Calculated properties

Task: estimate the r²SCAN+D4 result for monoclinic CuGa2O3(OH) (P2_1/m, No. 11).
Answer: bulk modulus K 147 GPa

Q: What does r²SCAN+U, at the ground state's structure give for orthorhombic BaSrSiO4 (P2_12_12_1, No. 19)?
A: The estimated depth of the Ce³⁺ 5d level below the conduction band edge is 1.66 eV.

Task: estimate the DFT-r2SCAN result for NaBa12Ag6 (Im-3).
Answer: volume per atom 46.8 Å³/atom

Q: What does DFT-r2SCAN give for the (1 1 1) surface of orthorhombic Zr3Ni (Pnma, No. 62) (ISPIN = 1)?
A: The surface energy is 1.87 J/m^2.